crystal; system; functional; remark; initial-state In 1s core-level binding energy shift relative to the In average in the defect-free film [eV]; initial-state indium 1s core-electron binding energy minus that of the same atom without the defect [eV]
InGaZnO4 in the amorphous phase; "In atom (bonded to 5 O; 3.06 Å from the defect) at an O vacancy holding two H (charge +2; as one H on metal and a hydroxyl; the missing O was bonded to 3 In; nearest metals In at 2.0 Å, In at 2.1 Å, In at 2.3 Å, Zn at 3.1 Å and In at 3.2 Å)"; r2SCAN meta-GGA; "not checked against measurements; a learned potential made the glass; without the cell's charged background, about 0.2 eV higher per unit of positive charge; with the core hole its sign may differ"; 0.25; 0.10